baddeleyite (O<sub>2</sub>Zr), C<sub>O</sub>, on the O site with 3 Zr neighbours at a mean 2.09 Å, net spin 0 μB at charge +4 and 1 μB at charge +3 | DD-r2SCAN (remark: it has rearranged away from the named sites) | (4+/3+) defect level above the top of the valence band 2.88 eV | (4+/3+) defect level below the bottom of the conduction band 3.13 eV
Mo interstitial impurity inside a free-standing trigonal-prismatic (2H) WS<sub>2</sub> monolayer | dielectric-dependent range-separated hybrid r2SCAN (remark: the same atoms are lower as another defect; such values missed their lab check) | (+/0) defect level above the top of the valence band 0.56 eV | (+/0) defect level below the bottom of the conduction band 2.37 eV | defect level ε(+1/0) with respect to the vacuum level -5.88 eV | (0/-) defect level above the top of the valence band 2.62 eV | (0/-) defect level below the bottom of the conduction band 0.31 eV | defect level ε(0/-1) with respect to the vacuum level -3.81 eV
CN<sub>4</sub>Si<sub>2</sub> (Aea2), P<sub>i</sub> | G₀W₀@r2SCAN + r2SCAN relaxation energies (remark: a lower state may be missing; the host's gap may be too narrow; not converged with the cell's size; not checked against measurements) | (+/0) defect level above the top of the valence band 2.89 eV | (0/-) defect level above the top of the valence band 3.34 eV
monoclinic Ga<sub>2</sub>O<sub>3</sub>, Hf<sub>Ga</sub>–Va<sub>Ga</sub>, in its lowest form at each charge | DFT (r2SCAN) (remark: its two charges lie on unlike sites or axes; not checked against measurements) | (0/2-) defect level above the top of the valence band 1.01 eV | d(E<sub>T</sub> − E<sub>V</sub>)/dp, 0/-2 level 16 meV/GPa | ∂(E<sub>CBM</sub> − ε(0/-2))/∂P 29 meV/GPa
2H-MoSe<sub>2</sub>, Bi<sub>Mo</sub> | hybrid DFT (HSE06) (remark: not converged with the cell's size; spin-orbit coupling matters here, and is left out; a charge may not be stable; this method missed its lab check) | (-/2-) defect level above the top of the valence band 1.18 eV | (-/2-) defect level below the bottom of the conduction band 0.23 eV
o-HfO<sub>2</sub> (Pca2<sub>1</sub>), N<sub>O</sub>–N<sub>O</sub>, in its lowest form at each charge | DD-r2SCAN (remark: the spin is unsure; a doubtful electronic state; its two charges lie on unlike sites or axes; not checked against measurements) | (3+/2+) defect level above the top of the valence band 2.30 eV | d(E<sub>T</sub> − E<sub>V</sub>)/dp, +3/+2 level -26 meV/GPa | ∂(E<sub>CBM</sub> − ε(+3/+2))/∂P 37 meV/GPa
α-Al2O3 (R-3c), Ca on Al's site next to Ge on Al's site, in its lowest form at each charge | DFT (r2SCAN) (remark: not checked against measurements) | (+/0) defect level above the top of the valence band 0.11 eV | d(E<sub>T</sub> − E<sub>V</sub>)/dp, +1/0 level -4 meV/GPa | ∂(E<sub>CBM</sub> − ε(+1/0))/∂P 54 meV/GPa
HfO<sub>4</sub>Si (I4<sub>1</sub>/amd), Pt<sub>Si</sub> | DD-RSH-CAM (remark: spin-orbit coupling matters here, and is left out; less sure for a partly filled d or f shell) | (2+/+) defect level above the top of the valence band 1.57 eV | (2+/+) defect level below the bottom of the conduction band 7.32 eV | (+/0) defect level above the top of the valence band 2.38 eV | (+/0) defect level below the bottom of the conduction band 6.52 eV | (0/-) defect level above the top of the valence band 4.05 eV | (0/-) defect level below the bottom of the conduction band 4.84 eV
wurtzite AlN (P63mc), Be on Al's site next to Li on Al's site, in its lowest form at each charge | DFT (r2SCAN) (remark: the spin is unsure; not checked against measurements) | (0/-) defect level above the top of the valence band 0.53 eV | d(E<sub>T</sub> − E<sub>V</sub>)/dp, 0/-1 level -2 meV/GPa | ∂(E<sub>CBM</sub> − ε(0/-1))/∂P 44 meV/GPa
MgZn7Se8 (F-43m), interstitial Pt, an ordered alloy | hybrid DFT (HSE06) (remark: a lower state may be missing; spin-orbit coupling matters here, and is left out; less sure for a partly filled d or f shell; the host's gap may be too narrow; this method missed its lab check) | (+/0) defect level above the top of the valence band 0.66 eV | (+/0) defect level below the bottom of the conduction band 1.84 eV
rutile O<sub>2</sub>Ti, Al<sub>Ti</sub> | r2SCAN with HSE06 band edges (remark: the host's gap is unsure; the carriers probably lie mostly on the host's atoms; this method missed its lab check) | (+/-) defect level above the top of the valence band 0.22 eV | (+/-) defect level below the bottom of the conduction band 3.16 eV
AlGaSb<sub>2</sub> (P-4m2), Sn<sub>Al</sub>, an ordered alloy | DD-RSH-CAM + a hydrogenic model with r2SCAN's band mass (remark: spin-orbit coupling matters here, and is left out; not converged with the cell's size; this method missed its lab check) | (+/0) defect level above the top of the valence band 1.15 eV | (+/0) defect level below the bottom of the conduction band 0.01 eV
zinc-blende GaAs (F-43m), Cl on As's site, net spin 1 μB at charge +1 and 0 μB at charge 0 | HISS (remark: one charge is never the lowest (negative U); this method missed its lab check) | (+/0) defect level above the top of the valence band 1.23 eV | (+/0) defect level below the bottom of the conduction band 0.49 eV
β-N<sub>4</sub>Si<sub>3</sub>, Tc<sub>Si</sub>, net spin 0 μB at charge -3 and 1 μB at charge -4, in a metastable form at charge -4 | hybrid DFT (HSE06) (remark: one charge is never the lowest (negative U); an unsure charge correction) | (3-/4-) defect level above the top of the valence band 5.76 eV | (3-/4-) defect level below the bottom of the conduction band 0.01 eV
InAl3As4 (P-43m), Au on Al's site, an ordered alloy | DD-RSH-CAM (remark: spin-orbit coupling matters here, and is left out; less sure for a partly filled d or f shell) | (-/2-) defect level above the top of the valence band 1.19 eV | (-/2-) defect level below the bottom of the conduction band 1.07 eV
W-site Al paired with a neighbouring Se vacancy in free-standing ML 2H-WSe<sub>2</sub> | r2SCAN+rVV10 + SOC (remark: such values missed their lab check) | (-/2-) defect level above the top of the valence band 1.76 eV | (-/2-) defect level below the bottom of the conduction band -0.35 eV | defect level ε(-1/-2) with respect to the vacuum level -3.33 eV